At the PET-MAD-S 1.6 (machine-learned potential) level, Fr2PIBr4 in I4mm, no. 107 shows an elastic Debye temperature of 108.1 K.

At the PBEsol level, Sc2ZrN3 in Immm shows an elastic Debye temperature of 831.0 K.

At the PBEsol level, RuCu in I41/amd, no. 141 shows an elastic Debye temperature of 401.6 K.

At the MACE-MPA-0 (machine-learned potential) level, BaSrMnTeO6 in F-43m, no. 216 (remark: not the ground state) shows an elastic Debye temperature of 437.2 K.

At the PBEsol level, Mg2Cd3HgTe6 in P3m1, no. 156 shows an elastic Debye temperature of 159.9 K.

At the PBEsol level, Ba5Se4Te in I4/m, no. 87 shows an elastic Debye temperature of 204.1 K.

According to PBEsol, KSeO4 in P-1, no. 2 has an elastic Debye temperature of 221.1 K.

According to PBEsol, Y2SbTe in P4/mmm, no. 123 has an elastic Debye temperature of 266.6 K.

At the PBEsol level, In5GaN5As in P3m1 shows an elastic Debye temperature of 296.1 K.

According to r2SCAN, Ba2WO5 in C2/c, no. 15 has an elastic Debye temperature of 317.7 K.

At the r2SCAN level, Pb3SnSe4 in Cmmm shows an elastic Debye temperature of 214.8 K.

According to BEEF-vdW, K2CdSiS4 in I-42m has an elastic Debye temperature of 238.3 K.

According to SevenNet-0+D3(BJ) (machine-learned potential), CaMgIn4O8 in Pm, no. 6 (remark: doubtful: it relaxed to a cell whose proportions differ from the given one's by over 8%) has an elastic Debye temperature of 356.5 K.

At the PBEsol level, CsLiTa2O6 in Pmm2 (remark: doubtful) shows an elastic Debye temperature of 426.1 K.

According to AM05, AlNbO4 in I41md, no. 109 has an elastic Debye temperature of 698.8 K.

At the PBEsol level, Ba3Ga2O6 in I4/mmm, no. 139 shows an elastic Debye temperature of 367.1 K.

At the PBEsol level, K2InBiCl6 in R3, no. 146 shows an elastic Debye temperature of 135.0 K.

According to PBEsol, SrB2ZrS3O3 in P1, no. 1 has an elastic Debye temperature of 376.0 K.

At the optB88-vdW level, Ba2PbSrO4 in Cmmm, no. 65 shows an elastic Debye temperature of 322.1 K.

At the PBEsol level, CsB2NbO6 in R-3m, no. 166 shows an elastic Debye temperature of 414.2 K.

At the PET-OMat-S (machine-learned potential) level, Zr3Pt3GeSi2 in Imm2, no. 44 shows an elastic Debye temperature of 322.9 K.

At the PBEsol level, Ti2MoGa in P4/mmm, no. 123 shows an elastic Debye temperature of 397.6 K.

At the GFN1-xTB (tight binding) level, In5P2As3 in C2, no. 5 shows an elastic Debye temperature of 208.4 K.

According to PBEsol, TiCoZn in Cmcm has an elastic Debye temperature of 447.7 K.

At the GFN1-xTB (tight binding) level, Al6P5As in C222, no. 21 shows an elastic Debye temperature of 454.0 K.

According to MACE-MPA-0 (machine-learned potential), GaAlNAs in Pmn21 has an elastic Debye temperature of 352.7 K.

According to SevenNet-0 (machine-learned potential), Ge7C in Pmm2, no. 25 (remark: doubtful: it relaxed to a cell whose proportions differ from the given one's by over 8%) has an elastic Debye temperature of 235.8 K.

According to PBEsol, RbVTe3 in C2221, no. 20 has an elastic Debye temperature of 145.1 K.

At the PBEsol level, KAu3S2 in P-3m1, no. 164 shows an elastic Debye temperature of 101.7 K.

According to PBEsol, TaMo7 in Cmmm, no. 65 has an elastic Debye temperature of 424.8 K.

At the PBEsol level, Ca2MgTeO6 in C2/m, no. 12 shows an elastic Debye temperature of 562.8 K.

According to PBEsol, MoPt2Ag in P4/mmm, no. 123 has an elastic Debye temperature of 327.4 K.